DFT results

TiMoAl4 (C2/m) | PBEsol | lowest optical phonon at the zone centre (negative if imaginary): 127.9 cm⁻¹
GaAl3PSb3 (Cm) | PET-MAD-S 1.6 (machine-learned potential) | lowest optical phonon at the zone centre (negative if imaginary): 51.28 cm⁻¹
ScInO3 (R-3) | MACE-MPA-0+D3(BJ) (machine-learned potential) | lowest optical phonon at the zone centre (negative if imaginary): 137.3 cm⁻¹
SnSi2CGe2 (P3m1) | PBEsol | lowest optical phonon at the zone centre (negative if imaginary): 63.54 cm⁻¹
In2GaAl2P5 (R3m) | SevenNet-0 (machine-learned potential) | lowest optical phonon at the zone centre (negative if imaginary): 42.50 cm⁻¹
Cr2CoAl (F-43m) | MACE-MPA-0 (machine-learned potential) | lowest optical phonon at the zone centre (negative if imaginary): 164.6 cm⁻¹
IrNiSi2 (Pmc21) | PET-OMat-S (machine-learned potential) | lowest optical phonon at the zone centre (negative if imaginary): 109.0 cm⁻¹
TiNbSi4 (Amm2) | PET-MAD-S 1.6 (machine-learned potential) | lowest optical phonon at the zone centre (negative if imaginary): 155.2 cm⁻¹